At the DFT-PBEsol level, Cs3RbMg4Bi4 (space group I4mm) (remark: doubtful) shows a mean electronic relative permittivity of 9.635 and a long-wavelength refractive index (mean over directions) of 3.104.
According to r2SCAN+D3(BJ)-ATM, InGeO$_{3}$ (space group P$\bar{3}$1m, trigonal) has a mean electronic relative permittivity of 3.820 and a long-wavelength refractive index (mean over directions) of 1.954.
At the DFT-r2SCAN level, Cs$_{3}$RbTlBr$_{5}$ (space group P1, triclinic) shows a mean electronic relative permittivity of 2.720 and a long-wavelength refractive index (mean over directions) of 1.649.
At the r2SCAN+D3(BJ) level, BaSr2W2O9 (space group R3m) shows a mean electronic relative permittivity of 4.436, a long-wavelength refractive index (mean over directions) of 2.106 and a birefringence (extraordinary less ordinary index) of -0.121.
When ZnTe (F-43m) is measured, the electronic permittivity is 7.28 (sphalerite) and the refractive index is 2.7 (zincblende, 300 K). At the HLE16 level, ZnTe (space group F-43m) shows a mean electronic relative permittivity of 6.373, a long-wavelength refractive index (mean over directions) of 2.525 and a birefringence (extraordinary less ordinary index) of 0.000.
At the DFT-PBEsol level, Cs$_{2}$Au$_{2}$ZnHgTe$_{4}$ (space group C222, orthorhombic) (remark: doubtful) shows a mean electronic relative permittivity of 7.372 and a long-wavelength refractive index (mean over directions) of 2.715.
According to DFT-r2SCAN, Sr$_{5}$MgS$_{6}$ (space group C2/m, monoclinic) has a mean electronic relative permittivity of 4.428 and a long-wavelength refractive index (mean over directions) of 2.104.
According to DFT-r2SCAN, Au$_{2}$ZnSiS$_{4}$ (space group Pmn2$_{1}$, orthorhombic) has a mean electronic relative permittivity of 6.800 and a long-wavelength refractive index (mean over directions) of 2.608.
According to DFT-PBEsol, CdHgZnS$_{3}$ (space group Cm, monoclinic) (remark: doubtful) has a mean electronic relative permittivity of 7.702, a mean lattice thermal conductivity at 300 K of 2.853 W/(m K), a mean lattice thermal conductivity at 300 K with a single isotope of each element of 2.894 W/(m K) and a long-wavelength refractive index (mean over directions) of 2.775.
At the DFT-PBEsol level, LiCu$_{2}$VSe$_{3}$S (space group Cm, monoclinic) (remark: doubtful) shows a mean electronic relative permittivity of 6.468 and a long-wavelength refractive index (mean over directions) of 2.543.
At the DFT-r2SCAN level, Rb$_{4}$K$_{2}$Au$_{4}$BrCl (space group Imm2, orthorhombic) shows a mean electronic relative permittivity of 4.412 and a long-wavelength refractive index (mean over directions) of 2.100.
According to DFT-r2SCAN, ScWN$_{3}$ (space group P2$_{1}$/m, monoclinic) has a mean electronic relative permittivity of 7.473 and a long-wavelength refractive index (mean over directions) of 2.734.
At the DFT-r2SCAN level, Al$_{4}$NP$_{2}$As (space group Pmm2, orthorhombic) (+1% strain applied along the [001] axis) (remark: doubtful) shows a mean electronic relative permittivity of 7.668 and a long-wavelength refractive index (mean over directions) of 2.769.
At the DFT-r2SCAN level, In2AlGaS4 (space group P1) (on the lattice of In2AlGaSe4) (remark: doubtful: this method may have relaxed the cell to another structure than the given one) shows a mean electronic relative permittivity of 6.409.
According to DFT-PBEsol, InGaSe$_{2}$ (space group P2$_{1}$/m, monoclinic) (remark: doubtful: it relaxed to a cell whose proportions differ from the given one's by over 8%) has a mean electronic relative permittivity of 10.42 and a long-wavelength refractive index (mean over directions) of 3.228.
Experiment gives AgAlSe2 (chalcopyrite, I-42d) at ambient pressure a refractive index of 2.47. At the HLE16 level, chalcopyrite AgAlSe$_{2}$ (space group I$\bar{4}$2d, tetragonal) (pressurized to 1 GPa) shows a mean electronic relative permittivity of 4.905 and a long-wavelength refractive index (mean over directions) of 2.215.